Simulation summary

At the r2SCAN+rVV10 level, Bi$_{2}$CeK$_{3}$Se$_{6}$ [C2/m, #12] shows a sizes of spin moments (with spin-orbit coupling, Ce) of 1.01 μB and a net spin moment (with spin-orbit coupling) of 0.99 μB per formula unit.